Relaxed structures from a DFT study of a Ga vacancy near the interface of Si3N4 on the polar faces of Al0.25Ga0.75N

They can include metastable forms and reference structures, such as a clean host or a free molecule. Learned potentials proposed many of the starting structures, and made any amorphous part.

A periodic cell (Al40Ga109H42N292Si100, charge +3), relaxed in HSE06:
583
Lattice="11.0371 11.4701 0 -11.9201 11.4701 0 -0.3003 -0.2072 23.7841" pbc="T T T"
H -4.215 10.343 0.035
N 9.79 12.642 0.274
N 0.036 6.646 0.522
N -1.73 12.677 0.474
N -0.402 18.092 0.535
Al 0.58 1.633 0.552
N -2.303 4.423 0.654
N -2.751 15.874 0.678
N 0.714 3.546 0.788
N 2.128 8.915 0.832
N -0.92 9.698 0.819
N -7.215 11.1 0.836
N 4.316 11.084 0.757
N -4.942 13.449 0.821
N 6.579 13.459 0.816
N 3.4 14.181 0.822
N 0.31 14.991 0.831
N -5.84 16.493 0.773
N 5.649 16.503 0.752
N 1.699 20.35 0.835
N -1.337 21.128 0.794
N -3.178 7.381 0.913
N -6.236 8.047 0.923
N 5.25 8.051 0.896
N -8.131 14.153 0.897
N -3.61 18.834 0.907
N 3.098 5.82 0.974
N -4.024 10.433 1.021
N 7.501 10.429 0.973
N 1.2 11.894 0.953
N 2.668 17.263 0.953
N -10.291 11.832 1.076
Al 9.299 10.96 1.226
Ga -3.175 13.967 1.235
Ga 8.337 13.981 1.152
Ga -1.349 7.881 1.31
Al -2.237 10.983 1.312
Al -0.036 13.152 1.347
Ga -1.77 19.315 1.332
Ga 2.552 4.115 1.415
Ga -0.541 4.899 1.359
Ga -3.654 5.583 1.424
Al 4.774 6.282 1.437
Ga 1.784 7.078 1.35
Al 0.838 10.202 1.413
Ga -5.401 11.747 1.437
Ga 6.113 11.739 1.379
Ga 2.929 12.366 1.421
Ga -6.228 14.668 1.4
Ga 5.25 14.669 1.367
Ga 2.141 15.556 1.446
Ga -0.966 16.337 1.389
Ga -4.081 17.039 1.436
Al 4.323 17.737 1.447
Ga 1.354 18.504 1.372
Ga -4.496 8.637 1.542
Ga 7.004 8.633 1.506
Ga -7.587 9.315 1.512
Ga 3.909 9.341 1.478
Al 0.395 21.584 1.511
Ga -8.614 12.347 1.564
N -2.598 2.52 3.196
N -2.266 10.945 3.233
N 9.268 10.924 3.174
N -0.503 4.872 3.287
N -1.383 7.861 3.276
N 0.862 10.081 3.321
N 6.113 11.668 3.342
N -0.08 13.222 3.267
N -3.133 13.979 3.253
N 5.241 14.79 3.337
N -0.949 16.301 3.305
N -1.834 19.281 3.291
N 0.417 21.35 3.305
N 2.608 4.09 3.382
N -3.629 5.54 3.353
N -6.632 6.317 3.371
N 4.852 6.342 3.361
N 1.738 7.131 3.359
N 6.962 8.604 3.422
N -7.576 9.31 3.443
N 3.911 9.324 3.406
N -5.45 11.684 3.392
N 3.069 12.416 3.37
N -6.255 14.791 3.362
N 2.152 15.495 3.395
N -4.088 17.003 3.359
N 1.325 18.512 3.376
N -4.528 8.614 3.453
N -8.585 12.437 3.637
Ga -2.264 4.299 3.948
Al 3.086 5.903 3.9
Ga -0.934 9.672 3.926
Ga 7.443 10.396 3.94
Ga 1.256 11.922 3.906
Ga -1.814 12.715 3.94
Ga -4.907 13.478 3.941
Ga 6.54 13.479 3.89
Ga -2.704 15.749 3.946
Al 2.625 17.259 3.913
Ga -1.3 21.089 3.895
Ga -0.036 6.694 3.988
Ga -3.146 7.348 3.973
Al -6.251 8.059 4.02
Al 5.233 8.094 4
Al 2.151 8.88 3.99
Ga -4.031 10.436 3.97
Ga 4.359 11.143 4.02
Ga 9.392 12.588 3.993
Ga 3.475 14.211 3.977
Ga 0.374 14.983 3.958
Al -5.806 16.542 3.973
Al 5.665 16.521 3.966
Ga -0.459 18.066 3.972
Ga -3.581 18.795 3.961
Al 1.687 20.274 3.974
Ga 0.907 3.905 4.081
Ga -7.129 11.074 4.114
Ga -7.964 14.344 4.057
N -9.838 12.505 4.247
N -9.927 12.33 5.491
N -1.329 1.215 5.848
N -5.342 5.03 5.849
N 3.02 5.857 5.83
N 2.596 17.279 5.845
N 0.801 3.6 5.923
N -2.198 4.3 5.887
N -0.015 6.572 5.929
N -3.123 7.356 5.907
N -6.263 8.112 5.899
N 5.215 8.137 5.878
N -9.271 8.811 5.904
N 2.185 8.859 5.888
N -0.924 9.653 5.875
N -4.027 10.447 5.92
N 7.464 10.457 5.893
N 1.275 11.929 5.881
N -1.804 12.695 5.892
N -4.91 13.426 5.91
N 6.592 13.423 5.864
N 3.487 14.205 5.918
N 0.356 15.006 5.914
N -2.651 15.768 5.898
N -5.786 16.531 5.854
N -0.453 18.021 5.935
N -3.578 18.83 5.9
N -1.368 21.113 5.871
N -7.045 11.095 6.033
N 4.401 11.128 5.968
N -7.959 14.282 5.963
Ga 0.399 1.795 6.482
Ga -2.707 2.52 6.516
Ga -3.594 5.564 6.499
Ga -6.678 6.299 6.521
Ga 4.804 6.338 6.519
Al 1.742 7.113 6.492
Ga -1.356 7.891 6.541
Ga -4.481 8.639 6.512
Ga 6.992 8.643 6.503
Al 3.915 9.371 6.518
Ga 0.849 10.152 6.547
Ga -2.242 10.917 6.549
Al 6.132 11.68 6.517
Ga -3.125 13.967 6.521
Ga 5.25 14.721 6.526
Ga 2.153 15.493 6.522
Al -0.916 16.257 6.52
Ga -4.019 17.028 6.502
Al 1.315 18.491 6.489
Ga -1.815 19.293 6.527
Ga 2.634 4.098 6.577
Al -0.505 4.849 6.551
Al -7.544 9.329 6.558
Ga 9.233 10.884 6.559
Al -5.305 11.675 6.56
Ga 3.033 12.426 6.558
Ga -8.257 12.475 6.596
Ga -0.035 13.202 6.556
Ga -6.17 14.764 6.564
Ga 0.35 21.281 6.626
N 0.463 1.683 8.422
N -2.688 2.495 8.436
N -0.467 4.788 8.421
N -3.63 5.547 8.427
N 1.744 7.093 8.376
N 6.965 8.628 8.44
N -7.533 9.316 8.431
N 3.941 9.327 8.403
N 6.122 11.684 8.416
N -0.91 16.254 8.414
N -4.074 17.023 8.432
N 1.304 18.554 8.375
N 2.635 4.012 8.498
N -6.63 6.304 8.475
N 4.844 6.315 8.47
N -1.355 7.908 8.474
N -4.513 8.622 8.451
N -10.606 10.18 8.488
N 0.862 10.187 8.515
N -2.25 10.91 8.496
N 9.235 10.912 8.485
N -5.358 11.685 8.451
N -8.468 12.468 8.501
N 3.003 12.464 8.516
N -0.007 13.165 8.523
N -3.144 13.969 8.457
N 5.218 14.744 8.478
N -6.262 14.756 8.503
N 2.191 15.466 8.479
N -1.793 19.38 8.464
Ga -2.264 4.311 9.037
Ga -0.018 6.612 9.039
Ga -3.146 7.356 9.025
Al -6.227 8.072 9.044
Al 5.239 8.093 9.032
Ga -2.7 15.776 9.035
Ga -0.463 18.058 9.03
Ga -3.592 18.827 9.021
Ga -1.361 1.23 9.091
Ga 0.864 3.515 9.127
Al -5.352 5.022 9.056
Ga 3.042 5.833 9.111
Ga -9.28 8.823 9.136
Ga 2.172 8.862 9.112
Ga -4.025 10.401 9.106
Ga 7.437 10.407 9.09
Ga -7.13 11.115 9.087
Ga 4.329 11.131 9.06
Al -10.173 11.918 9.139
Ga -1.811 12.701 9.117
Ga -4.91 13.467 9.115
Ga 6.559 13.461 9.092
Al -7.991 14.236 9.123
Al 3.478 14.218 9.103
Ga 0.42 14.977 9.134
Al -5.792 16.509 9.067
Ga 2.603 17.266 9.097
Ga -0.9 9.695 9.202
Al 1.294 11.92 9.166
Ga -1.361 21.152 9.212
N -2.268 4.309 10.947
N -5.335 4.993 10.944
N -3.124 7.377 10.926
N -6.255 8.078 10.923
N 5.223 8.081 10.914
N -0.448 18.106 10.947
N -3.565 18.85 10.922
N -1.385 1.293 11.024
N 2.976 5.838 11.044
N -0.006 6.636 10.952
N 7.446 10.408 11.041
N -7.202 11.043 11.011
N 4.282 11.042 10.995
N -10.226 11.912 11.042
N -8.002 14.227 11.006
N 3.48 14.23 10.998
N -2.712 15.779 10.953
N -5.781 16.467 10.952
N 2.536 17.306 11.037
N 0.832 3.482 11.107
N -9.289 8.8 11.079
N 2.19 8.802 11.074
N -4.038 10.407 11.061
N 1.26 11.917 11.084
N -1.839 12.76 11.055
N -4.869 13.448 11.074
N 6.617 13.445 11.053
N 0.392 14.962 11.125
N -0.91 9.751 11.212
N -1.349 21.22 11.203
Ga -0.498 4.861 11.53
Ga -0.939 16.327 11.534
Al 0.373 1.696 11.639
Al -2.675 2.575 11.571
Ga -3.608 5.617 11.588
Ga -6.682 6.262 11.566
Ga 4.796 6.269 11.569
Ga -1.372 7.899 11.613
Ga -4.484 8.59 11.577
Ga 6.992 8.591 11.568
Al -7.537 9.257 11.617
Al 3.938 9.262 11.604
Ga -5.442 11.637 11.614
Ga 6.035 11.634 11.593
Al -0.073 13.172 11.649
Al -3.117 14.045 11.586
Ga -6.236 14.696 11.649
Ga 5.243 14.693 11.637
Ga -4.045 17.085 11.586
Ga -1.812 19.359 11.61
Al 1.679 7.072 11.685
Ga -8.443 12.427 11.708
Ga 3.047 12.431 11.702
Al 1.237 18.529 11.685
Ga 2.617 4.052 11.789
Ga -2.336 11.026 11.772
Ga 9.14 11.028 11.76
Ga 2.175 15.519 11.785
Ga -10.523 10.111 11.87
Ga 0.955 10.116 11.872
H 0.268 1.474 13.212
H -0.191 12.969 13.225
H -8.292 12.564 13.282
H 3.274 12.586 13.283
N -2.523 2.941 13.372
N 6.974 8.269 13.448
N -5.827 11.507 13.442
N 5.658 11.491 13.42
N -2.973 14.413 13.387
N -0.675 5.194 13.451
N -3.396 5.764 13.496
N -6.462 6.099 13.459
N 5.01 6.095 13.461
N 1.389 7.156 13.55
N -1.492 7.81 13.5
N -4.502 8.273 13.457
N -1.121 16.666 13.454
N -3.84 17.234 13.494
N 0.946 18.627 13.549
N -1.932 19.281 13.495
N -7.422 8.685 13.557
N 4.054 8.684 13.551
N 2.949 4.272 13.663
N -6.348 14.606 13.746
N 5.134 14.607 13.732
N 2.508 15.752 13.658
N -9.901 9.835 13.802
N 1.572 9.833 13.811
N -2.9 11.475 13.815
N 8.584 11.471 13.791
H -0.014 4.531 13.882
Si -2.321 4.561 13.927
H 4.263 9.616 13.944
Si -2.765 16.033 13.933
H -0.459 16.002 13.884
Si -3.088 7.408 14.015
Si -5.991 7.609 14.05
Si 5.482 7.609 14.043
H -7.217 9.615 13.954
H -5.379 14.867 13.962
H 6.101 14.864 13.956
Si -3.53 18.875 14.006
Si -0.218 6.839 14.117
Si -0.661 18.306 14.118
Si -7.373 16.12 14.228
Si 4.107 16.121 14.22
H 0.455 2.644 14.31
Si 2.379 8.348 14.315
H 9.323 10.982 14.348
H 0.01 14.118 14.313
Si 1.939 19.815 14.315
H -2.16 10.985 14.371
Si -4.521 11.196 14.503
Si 6.958 11.19 14.483
Si -6.29 12.833 14.486
Si 5.171 12.821 14.452
Si -3.072 13.199 14.576
Si 8.402 13.196 14.558
N 0.554 3.387 15.008
N 0.111 14.864 15.01
Si 2.171 3.905 15.131
Si -10.577 10.605 15.1
Si 0.893 10.609 15.104
N 6.827 12.857 15.143
Si 1.73 15.381 15.125
N -4.647 12.863 15.172
N -10.389 12.276 15.379
N 1.084 12.28 15.376
N -0.809 10.658 15.526
N -1.246 22.121 15.505
N -2.277 4.309 15.592
N -2.719 15.785 15.598
N -3.027 7.86 15.718
N -8.557 14.218 15.722
N 2.927 14.221 15.705
N -3.469 19.318 15.708
N -1.376 1.836 15.753
N -5.799 7.663 15.76
N 5.676 7.651 15.751
N -4.897 10.188 15.803
N 6.583 10.178 15.781
N -7.26 11.958 15.784
N 4.216 11.95 15.762
N -1.817 13.312 15.771
N -0.399 6.788 15.866
N -0.84 18.252 15.866
Si -0.863 3.456 16.023
N 2.799 8.047 16.006
N -8.678 8.053 16.005
Si -1.304 14.932 16.029
N -7.231 16.307 15.961
N 4.253 16.316 15.951
Si -0.097 0.805 16.114
Si -0.536 12.283 16.137
Si 2.58 12.66 16.139
H -2.449 5.098 16.198
Si -8.9 12.657 16.155
H -2.889 16.572 16.209
N 1.934 5.254 16.257
Si -4.455 8.596 16.302
Si 7.022 8.585 16.281
N 1.495 16.73 16.253
Si -1.684 7.587 16.746
Si 4.363 7.932 16.746
N -10.207 10.02 16.739
N 1.274 10.025 16.74
Si -2.131 19.041 16.743
Si -7.117 7.94 16.75
Si -6.221 10.873 16.789
Si 5.259 10.87 16.765
Si 4.083 14.825 16.844
H 5.962 13.534 16.925
Si -7.4 14.82 16.86
Si 0.477 5.755 17.004
H -5.519 13.536 16.964
Si 0.039 17.22 17.008
Si 3.423 5.398 17.063
Si -0.375 10.202 17.144
Si 2.987 16.875 17.056
Si -0.823 21.661 17.126
Si -8.983 9.167 17.447
Si 2.502 9.171 17.436
N -7.253 9.585 17.384
N 4.233 9.581 17.372
N -0.42 4.216 17.467
N -0.863 15.687 17.474
N -6.25 13.839 17.611
N 5.239 13.842 17.58
H -4.692 6.071 17.698
H -5.137 17.516 17.709
N -0.159 0.311 17.833
N -1.191 8.92 17.784
N -9.346 12.831 17.803
N 2.141 12.837 17.783
N -1.636 20.38 17.771
N -2.095 6.438 17.94
N -0.595 11.784 17.86
N -2.54 17.896 17.941
N 4.04 6.705 17.955
N -4.421 8.779 18.021
N 7.057 8.759 17.995
N 6.38 11.596 18.02
N 3.596 18.186 17.956
N 3.477 4.011 18.079
N -5.105 11.598 18.055
N 3.043 15.487 18.061
H -9.922 12.099 18.188
H 1.575 12.103 18.18
N 0.583 6.753 18.439
H 8.279 13.636 18.439
N 0.143 18.22 18.441
H -3.18 13.613 18.493
Si -3.57 6.016 18.649
Si -4.135 10.37 18.748
Si 7.336 10.355 18.707
Si -4.009 17.464 18.655
Si -9.256 14.201 18.815
Si 2.216 14.212 18.79
N -1.869 2.218 18.928
Si -1.449 3.905 18.888
Si -1.877 15.364 18.908
Si -6.04 12.751 19.034
Si 5.446 12.757 19.002
N -2.288 13.682 18.974
N -3.146 4.45 19.198
Si -0.933 6.526 19.223
N -9.392 8.855 19.188
N 2.096 8.861 19.174
Si 9.873 12.154 19.206
N -3.59 15.9 19.211
Si -1.372 17.984 19.225
N 8.946 10.669 19.309
Si -1.571 12.16 19.269
N -2.523 10.68 19.355
Si -1.388 9.31 19.478
Si -1.841 20.768 19.464
Si -5.009 8.139 19.579
Si 6.473 8.121 19.557
Si 4.25 6.284 19.674
Si 3.804 17.761 19.674
Si 1.585 7.289 19.772
N -6.972 11.411 19.843
N 4.521 11.414 19.805
N 0.843 14.509 19.821
Si 1.138 18.742 19.786
N 1.306 3.04 19.881
N -0.567 4.985 19.924
N -1.011 16.453 19.937
N -8.138 13.762 20.018
N 3.354 13.776 19.977
N 4.96 16.389 20.031
N 2.535 5.875 20.117
N -4.005 6.878 20.105
N -6.614 7.939 20.136
N 4.868 7.924 20.122
N 6.603 9.752 20.145
N -6.533 16.373 20.071
N 2.1 17.34 20.128
N -4.447 18.335 20.105
N -1.603 7.789 20.167
N -4.872 9.767 20.191
N 5.939 13.965 20.228
N -2.048 19.25 20.159
Si -4.406 4.074 20.279
N -5.552 13.954 20.258
Si -4.841 15.528 20.305
Si 1.115 4.693 20.433
N -0.044 9.9 20.432
Si -9.8 10.06 20.427
Si 1.699 10.077 20.413
N -9.827 11.793 20.381
N 1.68 11.8 20.352
N -0.505 21.365 20.425
Si 0.666 16.136 20.463
Si 4.755 9.74 20.636
Si 3.313 12.213 20.643
Si -7.052 14.829 20.643
Si 4.432 14.847 20.609
Si -6.727 9.747 20.674
Si -8.192 12.195 20.675
N -0.559 0.949 20.926
Si 1.057 1.589 20.891
H -0.402 10.712 20.949
Si 0.671 13.079 20.898
H -0.874 22.172 20.934
N -0.948 12.414 20.995
Si -2.812 7.402 21.312
H 0.141 8.261 21.335
Si -3.25 18.863 21.313
H -0.328 19.692 21.341
N 0.681 7.396 21.391
N 0.23 18.841 21.398
N -8.377 9.899 21.539
N 3.117 9.893 21.511
Si 7.222 10.102 21.732
Si -4.244 10.103 21.784
N 7.843 11.791 21.894
N -4.164 4.355 22.023
N -3.568 11.755 22.027
H 7.01 12.374 22.006
N -4.599 15.798 22.047
Si -1.763 1.282 22.226
N 0.781 4.876 22.155
N -1.948 6.06 22.209
N -3.305 8.754 22.192
N 8.184 8.776 22.159
N 5.508 10.144 22.24
N 0.317 16.303 22.179
N -2.398 17.513 22.218
N -1.433 3.08 22.309
N -5.986 10.161 22.289
H -4.375 12.321 22.306
N 3.615 12.416 22.322
N -7.455 15.094 22.313
N 4.049 15.122 22.266
H 5.41 6.135 22.414
H -6.061 6.165 22.397
N -7.93 12.395 22.368
Si -2.123 12.732 22.366
N 1.213 13.77 22.391
N -1.828 14.51 22.382
N 1.464 2.187 22.504
Si -0.182 6.281 22.468
Si -0.625 17.712 22.489
Si -2.561 4.451 22.653
Si -2.977 15.882 22.686
Si 0.27 3.44 22.82
Si -7.476 10.819 22.841
Si 4.035 10.831 22.785
Si -6.179 16.221 22.798
Si 5.289 16.243 22.776
Si 2.965 13.886 22.883
Si -0.084 14.824 22.89
Si -8.506 13.859 22.954
H 1.896 8.705 23.595
H -1.266 9.484 23.581
H 1.475 20.13 23.6
H -1.653 20.882 23.556
H -3.54 7.35 23.689
H -6.515 7.895 23.687
H 4.974 7.899 23.661
H -3.953 18.77 23.68
H 7.026 10.093 23.772
